Calculated properties

compound & space group & case & functional & remark & result \\
\hline
Pd$_2$Si (10$\bar{1}$0) surface & No. 189 & 5.6 Å film & PBEsol & - & average nearest-neighbour interatomic distance 2.390 angstrom; z$_{max}$ − z$_{min}$ of the slab's atomic positions 4.146 angstrom; shortest interatomic distance d$_{min}$ 2.378 angstrom \\
NiAs-type VP (10$\bar{1}$0) surface & - & 8.0 Å film & PBEsol & - & average nearest-neighbour interatomic distance 2.327 angstrom; z$_{max}$ − z$_{min}$ of the slab's atomic positions 7.186 angstrom; shortest interatomic distance d$_{min}$ 2.285 angstrom \\
Cs$_2$GeCl$_6$ & - & (111)-oriented slab, about 11 Å thick, with Ag for the outermost Cs & LDA & - & average nearest-neighbour interatomic distance 2.434 angstrom; out-of-plane distance between the outermost atoms 8.392 angstrom; distance from a substituted site to the nearest host atom in the film 2.438 angstrom \\
TiIrO4 & - & (100) film, about 10 Å thick ({110} on the underlying tetragonal axes), with S for the outermost O & LDA & - & average nearest-neighbour interatomic distance 1.983 angstrom; out-of-plane distance between the outermost atoms 10.01 angstrom; distance from a substituted site to the nearest host atom in the film 2.384 angstrom \\
ordered Zr$_{0.5}$Hf$_{0.5}$Si (010) surface & No. 11 & 5.6 Å film & PBEsol & - & average nearest-neighbour interatomic distance 2.527 angstrom; z$_{max}$ − z$_{min}$ of the slab's atomic positions 3.952 angstrom; shortest interatomic distance d$_{min}$ 2.401 angstrom \\
NiSi (100) surface & No. 59 & 8.9 Å film & PBEsol & - & average nearest-neighbour interatomic distance 2.299 angstrom; z$_{max}$ − z$_{min}$ of the slab's atomic positions 7.319 angstrom; shortest interatomic distance d$_{min}$ 2.245 angstrom \\
CrAs & Pnma & (100) surface, 5.6 Å film & PBEsol & doubtful: the cells may differ in a second way, such as a distortion that only some of them made, so their differences needn't come from the stated change & average nearest-neighbour interatomic distance 2.393 angstrom; z$_{max}$ − z$_{min}$ of the slab's atomic positions 5.937 angstrom; shortest interatomic distance d$_{min}$ 2.356 angstrom \\
Ru2NiSi6 & Immm & (100) surface, 3.9 Å film & PBE & - & average nearest-neighbour interatomic distance 2.331 angstrom; z$_{max}$ − z$_{min}$ of the slab's atomic positions 2.261 angstrom; shortest interatomic distance d$_{min}$ 2.297 angstrom \\
AlB2-type Ga$_2$Dy (11$\bar{2}$0) surface & - & 4.3 Å film & PBE & - & average nearest-neighbour interatomic distance 2.745 angstrom; z$_{max}$ − z$_{min}$ of the slab's atomic positions 2.330 angstrom; shortest interatomic distance d$_{min}$ 2.537 angstrom \\
BeNaAs (11$\bar{2}$0) surface & No. 194 & 5.7 Å film & PBEsol & - & average nearest-neighbour interatomic distance 2.359 angstrom; z$_{max}$ − z$_{min}$ of the slab's atomic positions 4.185 angstrom; shortest interatomic distance d$_{min}$ 2.058 angstrom \\
Cu$_5$Ni$_2$ (100) surface & No. 12 & 4.1 Å film & r2SCAN & - & average nearest-neighbour interatomic distance 2.407 angstrom; z$_{max}$ − z$_{min}$ of the slab's atomic positions 3.394 angstrom; shortest interatomic distance d$_{min}$ 2.359 angstrom \\
Ni$_2$Co & - & (0001)-oriented slab, about 12 Å thick ({111} on the underlying cubic axes), with Cu for the outermost Ni & PBEsol & - & average nearest-neighbour interatomic distance 2.431 angstrom; out-of-plane distance between the outermost atoms 10.10 angstrom; distance from a substituted site to the nearest host atom in the film 2.508 angstrom \\
Mo$_3$Se$_5$S & - & two-dimensional crystal & PBE & - & average nearest-neighbour interatomic distance 2.483 angstrom; out-of-plane distance between the outermost atoms 3.390 angstrom; a-axis lattice constant 5.704 angstrom; average distance from Se to its 3 nearest neighbors 2.541 angstrom; average distance from S to its 3 nearest neighbors 2.409 angstrom \\
HfZr2N3 & P-3m1 & (10-10) surface, 11.2 Å film & PBE & - & average nearest-neighbour interatomic distance 2.182 angstrom; z$_{max}$ − z$_{min}$ of the slab's atomic positions 9.880 angstrom; shortest interatomic distance d$_{min}$ 2.032 angstrom \\
PtSeTe & P3m1 & sheet, 1 layer & PBE+D3(BJ) & - & average nearest-neighbour interatomic distance 2.597 angstrom; out-of-plane distance between the outermost atoms 2.733 angstrom; a-axis lattice constant 3.846 angstrom \\
CaSrO4 & I422 & (100) surface, 12.1 Å film & PBEsol & - & average nearest-neighbour interatomic distance 1.814 angstrom; z$_{max}$ − z$_{min}$ of the slab's atomic positions 10.40 angstrom; shortest interatomic distance d$_{min}$ 1.486 angstrom \\